Simulation summary

Formula  Symmetry  System  Method  Remark  Result  lab value
Ca9SnGe2O3  P-3m1  -  GGA-PBE  -  density 3.412 g/cc; ⟨dNN⟩ 2.582 Å; length of lattice vector a 6.760 Å; c lattice constant 8.272 Å; average distance between Sn and its 12 nearest neighbours 3.394 Å; average distance between Ge and its 12 nearest neighbours 3.371 Å  -
fcc Ag  -  (111) surface, film 12.0 angstroms in thickness  r²SCAN+D3(BJ)  doubtful: it includes the strain energy of another functional's geometry  surface energy σ 1.27 J m⁻²  Ag (Fm-3m): mean surface energy = 1.14 J/m² (crystal-vapour)
Sn2Ge2Te3S3  P21  -  optB88-vdW  doubtful: it includes the strain energy of another functional's geometry  heat of formation -0.30 eV/atom  -
TiGe3O8  C2/m, no. 12  N_O (site 2 of 3), doped with 12.5% nitrogen  GGA-PBEsol  -  total spin magnetic moment of the cell 1 μ_B  -
theta-Al2O3  -  (110) surface, film 11.4 angstroms in thickness  CHGNet 0.3.0 (machine-learned potential)  -  surface energy σ 1.57 J m⁻²  Al2O3 (phase not stated): mean surface energy = 0.905 J/m² (polycrystal)
tetragonal WO3  P4/ncc  (100) surface, 5.2 Å film  HSE  -  calculated lowest direct band-gap energy E_dir 4.352 eV  bulk WO3 (P21/c): smallest direct gap = 3.5 eV (direct optical gap, photoelectrochemical)
Si7C  P-43m, no. 215  -  GFN1-xTB (tight binding)  -  density of states N(E) averaged over approximately EF ± 0.4 eV 0.215 states/eV per atom  -
NbW2Mo2  Cm, no. 8  -  SevenNet-l3i5 (machine-learned potential)  -  polycrystalline shear modulus in the Voigt-Reuss-Hill approximation 60.70 GPa; Young's modulus (Voigt–Reuss–Hill average) 168.9 GPa; Voigt-Reuss-Hill Poisson ratio ν_VRH 0.391; longitudinal sound speed in the polycrystalline material 5.071 km s⁻¹; transverse elastic wave velocity in the polycrystal 2.144 km s⁻¹; Debye temperature (elastic) 284.0 K  -